Simulation summary

compound, symmetry, system, functional, result, measured
hexagonal CaZn2, "P63/mmc, no. 194", -, r2SCAN meta-GGA, enthalpy of formation -0.3 eV/atom, CaZn2 (Imma): formation enthalpy -22.5 kcal/mol (298 K)
spinel mercury chromium sulfide, -, -, PBEsol+DMFT at 600 K with a fixed double counting, "magnetic-ion character at the poorer band edge in DMFT, set to 0 if gapless or if a wide band determines the gap 26 %", -
hexagonal Hf3C2Sb, "P63/mmc, no. 194", -, r2SCAN meta-GGA, ρ 12.05 g/cm3; energy above the lowest-energy combination of other phases 3 meV/atom; crystal binding energy relative to isolated atoms 7.11 eV/atom; D(EF) 0.32 per eV per atom, -
Ti3ON, C2/m, (10-1) surface, r2SCAN meta-GGA, workfunction 3.1 eV, -